First-principles data

Within HSE06 on HSE06+D3(BJ) geometries, a W atom (bonded to 5 Se at 2.49 to 2.53 Å and 2 W at 3.09 to 3.11 Å; 2.5 Å from the defect's centre; 3.1 Å into the monolayer WSe2 from the other interface) at a Se vacancy (charge 0; 1.6 Å into the monolayer WSe2 from the interface) in a stack of a-HfO$_2$/ML-WSe$_2$ (remark: one small model of the interface) is found to have an IAO partial charge on W in the ground state of 0.28 e.